Computed values

At the r2SCAN+U level, NiCo2F6 (P4_2/mnm) shows an electron density of states mass of 38 m_e, an effective density of conduction states at 300 K of 5.9e+21 per cm³, a distance to the next conduction band of its spin of 0.10 eV, a hole mass of 18 m_e, a hole density of states mass of 18 m_e and an effective density of valence states at 300 K of 1.9e+21 per cm³.
At the r2SCAN+rVV10 level, K3YSc2Se6 (C2/m) shows an electron density of states mass of 1.7 m_e, an effective density of conduction states at 300 K of 5.4e+19 per cm³, a distance to the next conduction band of 0.22 eV, a hole mass of 0.65 m_e, a hole density of states mass of 1.3 m_e and an effective density of valence states at 300 K of 3.6e+19 per cm³.